Simulation summary

Compound  Case  Method  Remark  Result
monoclinic ZrO2  complex of Al incorporated on the Zr sublattice and a F interstitial, charge -1, spin 1/2, about C1 symmetry, nucleus: O with 1 O at 2.07 Å and 3 Zr at 2.09 to 2.18 Å, 2.07 Å from the atom with the most spin  DFT-HSE06  this charge is never the stable one  spin-up minus spin-down p occupation in the atom's PAW sphere 0.309 electrons
mono-H-terminated Ge(111), one H per top-layer Ge  etch step (*Ge)GeH3 + H(g) → *Ge• + GeH4(g) (H• breaking the last Ge-Ge back bond), in-plane supercell area: 1.25 nm2  RPBE//r2SCAN+rVV10  r2SCAN+rVV10 missed its lab check on barriers; no saddle was found; semilocal DFT tends to lower or remove radicals' barriers  largest cumulative energy rise from any state to a later one on the reaction and desorption pathway 0.00 eV